Computed values

HfTaIn4 [P4/mmm, No. 123], (001) plane strained biaxially by +1% / HISS+SOC / computed energy gap 0.00 eV
HfZrSnTe6 [P312, No. 149] / HSE12s / computed energy gap 0.00 eV
Zn4AsPN6 [Cm] / MACE-MPA-0 (machine-learned potential) (remark: without LO-TO splitting) / highest optical phonon frequency at Γ 859 cm-1
PbSn3Te4 [Cmmm, No. 65] / r2SCAN / lattice parameter a 9.080 angstrom / b 12.83 angstrom / cell parameter along the c axis 4.533 angstrom / theoretical density 6.752 g/cm³ / average nearest-neighbor distance ⟨d_NN⟩ 3.191 angstrom
ScPtNiGa [P-6m2, No. 187] / PBEsol / wavenumber of the lowest-lying optical phonon at the Brillouin zone centre (negative if imaginary) 70.51 cm-1 / basal-plane resistivity due to electron-phonon scattering at 300 K 23.77 μΩ cm / c-axis electron-phonon resistivity at 300 K 45.41 μΩ cm / electron-phonon interaction constant lambda 0.487 / electron MFP at 300 K 4.626 nm
LaPd2Ga [P63/mmc, No. 194] / HSEsol / average volume per atom 20.0 Å3/atom
K2YO6I [Fm-3m, No. 225], (001) plane strained biaxially by +2% / HSE06+BSE / ground-state direct-exciton binding energy 1.272 eV / n_BSE(589 nm) 1.931
Mg3Hg3Se5Te [P3m1, No. 156] / PBEsol / second-order elastic constant C44 11.88 GPa / Poisson's ratio (Hill) 0.370 / polycrystalline P-wave velocity 3.323 km/s / polycrystalline shear wave velocity 1.509 km/s / elastic Debye temperature θ_D 166.0 K
ordered HgSn0.5Ge0.5As2 [I-42m, No. 121] / LDA / average volume per atom 26.0 Å3/atom
Ca2SCl2 [P-3m1] / rVV10 / m_e* 0.66 m₀
HfGeAs [P4/nmm] / PBEsol / wavenumber of the lowest-lying optical phonon at the Brillouin zone centre (negative if imaginary) 79.45 cm-1 / basal-plane resistivity due to electron-phonon scattering at 300 K 13.61 μΩ cm / c-axis electron-phonon resistivity at 300 K 67.24 μΩ cm / electron-phonon interaction constant lambda 0.462 / electron MFP at 300 K 8.850 nm
KTl2InBr4 [P2/m, No. 10] / r2SCAN / mean bond length between the K site and its 6 nearest neighbours 3.295 angstrom
SnGeSi [Cm, No. 8] / PET-MAD-S 1.6 (machine-learned potential) / average volume per atom 25.5 Å3/atom
Ag2ScBSe4 [I-4] / PBEsol / wavenumber of the lowest-lying optical phonon at the Brillouin zone centre (negative if imaginary) 21.60 cm-1
β-MoB, (010) plane strained biaxially by +0.5% / PBEsol / wavenumber of the lowest-lying optical phonon at the Brillouin zone centre (negative if imaginary) 203.2 cm-1
Li2ScGaS4 [I-4] / AM05 (remark: doubtful: it includes the strain energy of another functional's geometry) / ΔE_f -1.24 eV atom⁻¹